H₂CdO₂, 2D sheet, under an in-plane biaxial strain of -1% by PET-OMat-S (machine-learned potential) → lowest ω_opt(Γ) (< 0 if imaginary) 208.2 cm⁻¹
VMoTe2 (P-3m1) by MACE-MPA-0 (machine-learned potential) → lowest ω_opt(Γ) (< 0 if imaginary) -83.84 cm⁻¹
rock-salt SrTe (Fm-3m), -0.8% biaxial strain in the (001) plane by DFT-PBE → lowest ω_opt(Γ) (< 0 if imaginary) 109.8 cm⁻¹
La₂PbSnO₆ (P4/mmm, No. 123) by MACE-MPA-0 (machine-learned potential) → lowest ω_opt(Γ) (< 0 if imaginary) -243.8 cm⁻¹
MoAl2 (I4/mmm) by DFT-PBE → lowest ω_opt(Γ) (< 0 if imaginary) 241.8 cm⁻¹
MgZn3O4 (Cm), +1.2% biaxial strain in the (100) plane by DFT-PBEsol → lowest ω_opt(Γ) (< 0 if imaginary) 101.0 cm⁻¹
Ca₂OsH₆ (Fm3̄m, No. 225), biaxially strained by +2% in the (110) plane, cell otherwise fixed by DFT-PBEsol → lowest ω_opt(Γ) (< 0 if imaginary) 155.8 cm⁻¹
Mg₂HgZn₃Te₆ (P3m1, No. 156) by PET-MAD-S 1.6 (machine-learned potential) → lowest ω_opt(Γ) (< 0 if imaginary) 19.14 cm⁻¹
HgBe2SeTe2 (I-4m2) by DFT-PBE → lowest ω_opt(Γ) (< 0 if imaginary) 31.98 cm⁻¹
Cu₂GaScO₄ (P3̄m1, No. 164) by DFT-PBEsol → lowest ω_opt(Γ) (< 0 if imaginary) 42.96 cm⁻¹, mean clamped-ion dielectric constant 6.064, long-wavelength index of refraction (isotropic average) 2.462
SrNaIn₂ (Fm3̄m, No. 225), uniaxial strain ∥ [110]: -0.8% by PET-OMat-S (machine-learned potential) → lowest ω_opt(Γ) (< 0 if imaginary) 56.21 cm⁻¹
ordered Hf₀.₅Zr₀.₅S₂ (P2/m, No. 10), under biaxial strain of +1% in the (100) plane by PBE+D3(BJ) → lowest ω_opt(Γ) (< 0 if imaginary) 61.68 cm⁻¹
AlP (P63/mmc) by GFN1-xTB (tight binding) (remark: doubtful: it relaxed to a cell whose proportions differ from the given one's by over 8%) → lowest ω_opt(Γ) (< 0 if imaginary) -105.1 cm⁻¹
ordered Sc₀.₅In₀.₅N (C2/m, No. 12) by PET-OMAD-S (machine-learned potential) → lowest ω_opt(Γ) (< 0 if imaginary) 98.79 cm⁻¹
ordered Ge₀.₂₅Si₀.₇₅O₂ (C2, No. 5) by DFT-PBEsol → lowest ω_opt(Γ) (< 0 if imaginary) 50.78 cm⁻¹
VNbC₂ (P6̄m2, No. 187) by DFT-PBEsol → lowest ω_opt(Γ) (< 0 if imaginary) 280.3 cm⁻¹